Calculated properties

Compound; Space group; Case; Functional; b*; CIE 1976 a,b chroma; Solar-weighted absorptance of a planar surface [%]; Visible light transmission (VLT) at 10 nm film thickness [%]; Hyperbolic window width ΔE [eV]; Variation of reflectance R with polarisation at 633 nm [points]
NiScC2; P4/nmm; wavelength: 633, thickness: 10; r2SCAN; 2; 3; 51; 30; 0.00; 30
Ca3LaIr; P4/mmm; wavelength: 633, thickness: 10; PBEsol; 4; 5; 41; 41; 0.00; 7
Sn2HgCu5Te4Se4; P-42m; wavelength: 633, thickness: 10; r2SCAN; 0.0; 5; 68; 49; 0.00; 1